HfRhSi (#62) / r2SCAN+SOC / ΔH_f -1.1 eV/atom
MgCe6Sn (#123) / MS0 (remark: doubtful) / ΔH_f -0.2 eV/atom
KSrBi (P63/mmc) / HSE06 (remark: doubtful: it includes the strain energy of another functional's geometry) / ΔH_f -0.8 eV/atom
Ti3Ru2 (P4/mmm) / LDA (remark: doubtful: it includes the strain energy of another functional's geometry) / ΔH_f -0.6 eV/atom
ZnCd4Se2Te3 (Cm) / r²SCAN / ΔH_f -0.6 eV/atom
BaPdP (#109) / LDA (remark: doubtful: it includes the strain energy of another functional's geometry) / ΔH_f -0.9 eV/atom
Ba4Cu8Te3Se5 (Pm) / LDA (remark: doubtful: it includes the strain energy of another functional's geometry) / ΔH_f -0.8 eV/atom
Mo5Cr3N8 (#156) / r2SCAN+rVV10 / ΔH_f -0.6 eV/atom
Ba8Te2SeSI4 (#71) / r²SCAN / ΔH_f -1.9 eV/atom
Zr2MoB6 (#191) / PBEsol / ΔH_f -0.8 eV/atom
Y3Ru2In (#123) / optB86b-vdW (remark: doubtful: it includes the strain energy of another functional's geometry) / ΔH_f -0.4 eV/atom
BaScAu (#129) / BEEF-vdW (remark: doubtful: it includes the strain energy of another functional's geometry) / ΔH_f -0.5 eV/atom
Ti6HfCN6 (#160) / MS1 (remark: doubtful: it includes the strain energy of another functional's geometry) / ΔH_f -1.6 eV/atom
ZrNiBi (F-43m) / LDA (remark: doubtful: it includes the strain energy of another functional's geometry) / ΔH_f -0.4 eV/atom
RbLi2BiCl6 (#148) / HSE06 / ΔH_f -1.6 eV/atom
MnFe5Co2 (#35) / r²SCAN (remark: doubtful) / ΔH_f 0.0 eV/atom